Simulation summary

[r²SCAN + a Boltzmann size-effect model] Be2Nb3 in P4/mbm, single-crystalline, (001) top surface, in-plane current with I ⟂ [100], specularity parameter p = 0 at all surfaces (remark: not checked against measurements; its bulk resistivity comes from a calculation that missed its lab check): ρ(295 K) of a square wire, w = h = 5 nm = 72.0 μΩ cm, ρ(295 K) of a square wire, w = h = 10 nm = 59.4 μΩ cm, ρ(295 K) of a square wire, w = h = 20 nm = 53.4 μΩ cm